First-principles data

Within r2SCAN-D4//ωB97X-D3(BJ), O-atom loss on electron ionization of gaseous WOF4(AsH3) (products: WF4(AsH3)⁺ + O + 2 e⁻) (remark: not checked against measurements) is found to have a thermodynamic threshold (T = 0 K) of 15.00 eV.

Within rev-vdW-DF2, HCHO on the bare NiAl(110) surface (adsorbed without dissociation, 1.08/nm²) is found to have a d_min(C_ads-Ni_surf) of 1.95 Å.

gaseous PhCF3 (name: trifluoromethylbenzene) was studied in B2GP-PLYP-D3(BJ)//ωB97X-D3(BJ), where its first vertical ionization energy equals 9.85 eV and its adiabatic ionisation energy equals 9.60 eV.

Within ωB97X-D3(BJ), the transition state of the gas-phase ligand exchange Ru(CH3)Cp(CO)2 + BH3 → RuHCp(CO)2 + BH2CH3 (singlet reaction channel) is found to have a distance between the B and C atoms of the bond being made of 1.78 Å and a MBO(B···C) for the bond being formed of 0.75.